Computed values

| Crystal | Case | Theory | Remark | Sr 3d core-level binding energy shift relative to substitutional Sr on the Hf site in charge state -2 [eV] |
|---|---|---|---|---|
| monoclinic hafnium(IV) oxide | pair made of F on the O site and Sr on the Hf site (F_{O}–Sr_{Hf}), charge -1, on the O site with 3 Hf at 2.04 to 2.14 Å, atom: Sr with 6 O at 2.27 to 2.44 Å and 1 F at 2.30 Å, part of the defect | HSE06 ΔSCF on r2SCAN geometries | such values missed their lab check, which had only other elements | 0.55 |